{"formula": "TiO2/ZrO2 superlattice (rutile phase, (001) stacking)", "case": "7 and 1 cation planes in turn, stress-free, space group Pmna", "xc": "DFT-PBEsol", "remark": "not checked against measurements", "lowest non-acoustic phonon frequency at the gamma point (48-atom cell, LO-TO splitting omitted) [cm-1]": 29, "highest Γ-point optical phonon frequency (48-atom cell, without LO-TO splitting) [cm-1]": 797}
{"formula": "perovskite modification of SrTiO3", "case": "(110) film at +0.5% biaxial strain, space group Cc", "xc": "DFT-PBEsol", "remark": "not checked against measurements", "lowest non-acoustic phonon frequency at the gamma point (20-atom cell, LO-TO splitting omitted) [cm-1]": 31, "highest Γ-point optical phonon frequency (20-atom cell, without LO-TO splitting) [cm-1]": 816}
{"formula": "perovskite modification of SrTiO3", "case": "(110) film clamped to the lattice of SrMoO3, space group P1", "xc": "DFT-PBEsol", "remark": "not checked against measurements", "lowest non-acoustic phonon frequency at the gamma point (20-atom cell, LO-TO splitting omitted) [cm-1]": 35, "highest Γ-point optical phonon frequency (20-atom cell, without LO-TO splitting) [cm-1]": 806}
{"formula": "rutile TiO2 supercell (8 formula units) containing 1 interstitial H plus 1 Al substituting for Ti", "case": "lowest arrangement found, (101) film clamped to the lattice of IrO2, space group P1", "xc": "DFT-PBEsol", "remark": "not checked against measurements; for one orientation of the dopants", "lowest non-acoustic phonon frequency at the gamma point (25-atom cell, LO-TO splitting omitted) [cm-1]": 40, "highest Γ-point optical phonon frequency (25-atom cell, without LO-TO splitting) [cm-1]": 3076}